DFT results

| compound | space group | functional | result |
|---|---|---|---|
| CaGa2Y | #225 | r2SCAN meta-GGA | bare plasma frequency ωpl 5.30 eV; r.m.s. Fermi speed 7.39 ×10⁵ m/s; ρλ 13.9 ×10⁻¹⁶ Ω m² |
| AlIn2La | #123 | r2SCAN meta-GGA | bare plasma frequency ωpl 5.84 eV; r.m.s. Fermi speed 7.92 ×10⁵ m/s; ρλ 12.4 ×10⁻¹⁶ Ω m²; ωp,min 5.47 eV; maximum plasma frequency 6.02 eV; product of bulk resistivity and mean free path (ρ0λ) along the optimal axis 11.7 ×10⁻¹⁶ Ω m² |
| Ge2OSc4 | #139 | r2SCAN meta-GGA | bare plasma frequency ωpl 2.58 eV; r.m.s. Fermi speed 3.41 ×10⁵ m/s; ρλ 26.2 ×10⁻¹⁶ Ω m²; ωp,min 2.28 eV; maximum plasma frequency 2.72 eV; product of bulk resistivity and mean free path (ρ0λ) along the optimal axis 24.6 ×10⁻¹⁶ Ω m² |
| Bi3PtTe | #11 | r²SCAN+rVV10 | bare plasma frequency ωpl 3.02 eV; r.m.s. Fermi speed 5.92 ×10⁵ m/s; ρλ 33.5 ×10⁻¹⁶ Ω m²; ωp,min 2.01 eV; maximum plasma frequency 3.63 eV; product of bulk resistivity and mean free path (ρ0λ) along the optimal axis 24.4 ×10⁻¹⁶ Ω m² |
| ZrV6P4 | P-6m2 | r2SCAN meta-GGA | bare plasma frequency ωpl 2.02 eV; r.m.s. Fermi speed 2.13 ×10⁵ m/s; ρλ 28.8 ×10⁻¹⁶ Ω m²; ωp,min 1.76 eV; maximum plasma frequency 2.46 eV; product of bulk resistivity and mean free path (ρ0λ) along the optimal axis 21.4 ×10⁻¹⁶ Ω m² |
| BaCa2MgPd | P4/mmm | r2SCAN meta-GGA | bare plasma frequency ωpl 3.08 eV; r.m.s. Fermi speed 4.92 ×10⁵ m/s; ρλ 26.8 ×10⁻¹⁶ Ω m²; ωp,min 2.92 eV; maximum plasma frequency 3.36 eV; product of bulk resistivity and mean free path (ρ0λ) along the optimal axis 22.4 ×10⁻¹⁶ Ω m² |
| Bi8Ni3Y4 | #115 | r²SCAN+rVV10 | bare plasma frequency ωpl 3.94 eV; r.m.s. Fermi speed 5.29 ×10⁵ m/s; ρλ 18.8 ×10⁻¹⁶ Ω m²; ωp,min 1.61 eV; maximum plasma frequency 4.69 eV; product of bulk resistivity and mean free path (ρ0λ) along the optimal axis 13.5 ×10⁻¹⁶ Ω m² |
| GeHfLa | #139 | r2SCAN meta-GGA | bare plasma frequency ωpl 2.89 eV; r.m.s. Fermi speed 3.99 ×10⁵ m/s; ρλ 24.8 ×10⁻¹⁶ Ω m²; ωp,min 1.72 eV; maximum plasma frequency 3.32 eV; product of bulk resistivity and mean free path (ρ0λ) along the optimal axis 18.7 ×10⁻¹⁶ Ω m² |
| Zr3Ir4 | R-3 | r2SCAN meta-GGA | bare plasma frequency ωpl 2.88 eV; r.m.s. Fermi speed 2.89 ×10⁵ m/s; ρλ 18.3 ×10⁻¹⁶ Ω m²; ωp,min 2.74 eV; maximum plasma frequency 3.14 eV; product of bulk resistivity and mean free path (ρ0λ) along the optimal axis 16.5 ×10⁻¹⁶ Ω m² |
| YSc5P6 | C2/m | r2SCAN meta-GGA | bare plasma frequency ωpl 2.53 eV; r.m.s. Fermi speed 6.98 ×10⁵ m/s; ρλ 54.6 ×10⁻¹⁶ Ω m²; ωp,min 2.50 eV; maximum plasma frequency 2.55 eV; product of bulk resistivity and mean free path (ρ0λ) along the optimal axis 53.3 ×10⁻¹⁶ Ω m² |
| Ge2Ni3Rh | #26 | r2SCAN meta-GGA | bare plasma frequency ωpl 2.74 eV; r.m.s. Fermi speed 3.36 ×10⁵ m/s; ρλ 23.7 ×10⁻¹⁶ Ω m²; ωp,min 1.96 eV; maximum plasma frequency 3.39 eV; product of bulk resistivity and mean free path (ρ0λ) along the optimal axis 16.3 ×10⁻¹⁶ Ω m² |
| B2LuOs | #62 | r2SCAN meta-GGA | bare plasma frequency ωpl 1.91 eV; r.m.s. Fermi speed 2.23 ×10⁵ m/s; ρλ 32.9 ×10⁻¹⁶ Ω m²; ωp,min 1.86 eV; maximum plasma frequency 1.98 eV; product of bulk resistivity and mean free path (ρ0λ) along the optimal axis 32.0 ×10⁻¹⁶ Ω m² |
| Ca2PtSb | P21/m | r²SCAN+rVV10 | bare plasma frequency ωpl 2.73 eV; r.m.s. Fermi speed 3.44 ×10⁵ m/s; ρλ 24.6 ×10⁻¹⁶ Ω m²; ωp,min 1.36 eV; maximum plasma frequency 3.83 eV; product of bulk resistivity and mean free path (ρ0λ) along the optimal axis 13.7 ×10⁻¹⁶ Ω m² |
| GaRu4Ti3 | #47 | r2SCAN meta-GGA | bare plasma frequency ωpl 4.00 eV; r.m.s. Fermi speed 5.26 ×10⁵ m/s; ρλ 17.3 ×10⁻¹⁶ Ω m²; ωp,min 3.24 eV; maximum plasma frequency 4.89 eV; product of bulk resistivity and mean free path (ρ0λ) along the optimal axis 12.5 ×10⁻¹⁶ Ω m² |
| C12La21Mn8Sn7 | #225 | r2SCAN meta-GGA | bare plasma frequency ωpl 1.19 eV; r.m.s. Fermi speed 1.33 ×10⁵ m/s; ρλ 50.5 ×10⁻¹⁶ Ω m² |
| ruthenium monosulfide | #129 | r²SCAN+rVV10 | bare plasma frequency ωpl 3.66 eV; r.m.s. Fermi speed 5.65 ×10⁵ m/s; ρλ 21.1 ×10⁻¹⁶ Ω m²; ωp,min 1.71 eV; maximum plasma frequency 4.32 eV; product of bulk resistivity and mean free path (ρ0λ) along the optimal axis 15.2 ×10⁻¹⁶ Ω m² |
| IrMgScZr | #216 | r2SCAN meta-GGA | bare plasma frequency ωpl 0.94 eV; r.m.s. Fermi speed 2.17 ×10⁵ m/s; ρλ 131 ×10⁻¹⁶ Ω m² |
| LaPtSn2 | #71 | r2SCAN meta-GGA | bare plasma frequency ωpl 3.32 eV; r.m.s. Fermi speed 5.12 ×10⁵ m/s; ρλ 25.2 ×10⁻¹⁶ Ω m²; ωp,min 2.37 eV; maximum plasma frequency 3.89 eV; product of bulk resistivity and mean free path (ρ0λ) along the optimal axis 18.7 ×10⁻¹⁶ Ω m² |
| CuGePd6Sr2 | #12 | r2SCAN meta-GGA | bare plasma frequency ωpl 3.71 eV; r.m.s. Fermi speed 5.70 ×10⁵ m/s; ρλ 21.0 ×10⁻¹⁶ Ω m²; ωp,min 3.36 eV; maximum plasma frequency 4.08 eV; product of bulk resistivity and mean free path (ρ0λ) along the optimal axis 17.1 ×10⁻¹⁶ Ω m² |
| F9Rb3Zn2 | #167 | r2SCAN meta-GGA | bare plasma frequency ωpl 0.49 eV; r.m.s. Fermi speed 0.45 ×10⁵ m/s; ρλ 103 ×10⁻¹⁶ Ω m²; ωp,min 0.44 eV; maximum plasma frequency 0.57 eV; product of bulk resistivity and mean free path (ρ0λ) along the optimal axis 74.2 ×10⁻¹⁶ Ω m² |
| orthorhombic CaNbO3 | - | r2SCAN meta-GGA | bare plasma frequency ωpl 4.05 eV; r.m.s. Fermi speed 4.89 ×10⁵ m/s; ρλ 14.9 ×10⁻¹⁶ Ω m²; ωp,min 3.86 eV; maximum plasma frequency 4.22 eV; product of bulk resistivity and mean free path (ρ0λ) along the optimal axis 13.6 ×10⁻¹⁶ Ω m² |
| Sc2RhPtAl4 | Amm2 | r2SCAN meta-GGA | bare plasma frequency ωpl 4.14 eV; r.m.s. Fermi speed 4.53 ×10⁵ m/s; ρλ 14.0 ×10⁻¹⁶ Ω m²; ωp,min 3.54 eV; maximum plasma frequency 4.66 eV; product of bulk resistivity and mean free path (ρ0λ) along the optimal axis 11.9 ×10⁻¹⁶ Ω m² |
| Lu2CH2 | #164 | r2SCAN meta-GGA | bare plasma frequency ωpl 1.90 eV; r.m.s. Fermi speed 4.63 ×10⁵ m/s; ρλ 69.0 ×10⁻¹⁶ Ω m²; ωp,min 1.77 eV; maximum plasma frequency 2.14 eV; product of bulk resistivity and mean free path (ρ0λ) along the optimal axis 54.3 ×10⁻¹⁶ Ω m² |
| GeLa4S2Sb | #10 | r²SCAN+rVV10 | bare plasma frequency ωpl 3.16 eV; r.m.s. Fermi speed 6.21 ×10⁵ m/s; ρλ 30.7 ×10⁻¹⁶ Ω m²; ωp,min 3.07 eV; maximum plasma frequency 3.23 eV; product of bulk resistivity and mean free path (ρ0λ) along the optimal axis 29.3 ×10⁻¹⁶ Ω m² |
| Fe6Zn2Ga | C2/m | r2SCAN meta-GGA | bare plasma frequency ωpl 5.29 eV; r.m.s. Fermi speed 5.14 ×10⁵ m/s; ρλ 11.7 ×10⁻¹⁶ Ω m²; ωp,min 4.72 eV; maximum plasma frequency 5.78 eV; product of bulk resistivity and mean free path (ρ0λ) along the optimal axis 10.5 ×10⁻¹⁶ Ω m² |
| CoFe2 | #63 | r2SCAN meta-GGA | bare plasma frequency ωpl 6.40 eV; r.m.s. Fermi speed 7.12 ×10⁵ m/s; ρλ 11.0 ×10⁻¹⁶ Ω m²; ωp,min 6.25 eV; maximum plasma frequency 6.51 eV; product of bulk resistivity and mean free path (ρ0λ) along the optimal axis 10.8 ×10⁻¹⁶ Ω m² |
| Am4CuPd3 | #25 | r2SCAN meta-GGA | bare plasma frequency ωpl 3.07 eV; r.m.s. Fermi speed 4.01 ×10⁵ m/s; ρλ 23.3 ×10⁻¹⁶ Ω m²; ωp,min 2.91 eV; maximum plasma frequency 3.16 eV; product of bulk resistivity and mean free path (ρ0λ) along the optimal axis 21.9 ×10⁻¹⁶ Ω m² |
| IrRh3 | #123 | r2SCAN meta-GGA | bare plasma frequency ωpl 9.06 eV; r.m.s. Fermi speed 6.24 ×10⁵ m/s; ρλ 3.97 ×10⁻¹⁶ Ω m²; ωp,min 8.79 eV; maximum plasma frequency 9.19 eV; product of bulk resistivity and mean free path (ρ0λ) along the optimal axis 3.85 ×10⁻¹⁶ Ω m² |
| La2Mg9Y | #166 | r2SCAN meta-GGA | bare plasma frequency ωpl 3.23 eV; r.m.s. Fermi speed 3.75 ×10⁵ m/s; ρλ 18.9 ×10⁻¹⁶ Ω m²; ωp,min 3.17 eV; maximum plasma frequency 3.25 eV; product of bulk resistivity and mean free path (ρ0λ) along the optimal axis 18.6 ×10⁻¹⁶ Ω m² |
| Au3Mg2Sn | #123 | r2SCAN meta-GGA | bare plasma frequency ωpl 6.01 eV; r.m.s. Fermi speed 10.7 ×10⁵ m/s; ρλ 15.5 ×10⁻¹⁶ Ω m²; ωp,min 5.24 eV; maximum plasma frequency 6.35 eV; product of bulk resistivity and mean free path (ρ0λ) along the optimal axis 14.2 ×10⁻¹⁶ Ω m² |
| Sc3Ru3Ge2B | P-62m | r2SCAN meta-GGA | bare plasma frequency ωpl 3.23 eV; r.m.s. Fermi speed 4.55 ×10⁵ m/s; ρλ 22.2 ×10⁻¹⁶ Ω m²; ωp,min 2.22 eV; maximum plasma frequency 4.64 eV; product of bulk resistivity and mean free path (ρ0λ) along the optimal axis 11.2 ×10⁻¹⁶ Ω m² |
| Sc8NiCu2 | C2/m | r2SCAN meta-GGA | bare plasma frequency ωpl 1.34 eV; r.m.s. Fermi speed 1.59 ×10⁵ m/s; ρλ 47.7 ×10⁻¹⁶ Ω m²; ωp,min 1.16 eV; maximum plasma frequency 1.42 eV; product of bulk resistivity and mean free path (ρ0λ) along the optimal axis 40.9 ×10⁻¹⁶ Ω m² |